Simulation summary

1. SrAuSn2 in Cmcm: DFT (r2SCAN) electric field gradient V_zz at Au -6.66 ×10²¹ V/m², asymmetry parameter of the electric field gradient at Au 0.04
2. YAlTiO5 in Pbam: DFT (r2SCAN) effective mass of the electron polaron 4.3 m0
3. Cu2SO4 in #15, T = 300 K: DFT (r2SCAN) lattice part of the thermal conductivity along c 1.5 W/m·K
4. Fe3S in #82: r2SCAN + SOC MAE density 0.060 MJ/m³, anisotropy energy E_ani 0.0062 meV per magnetic atom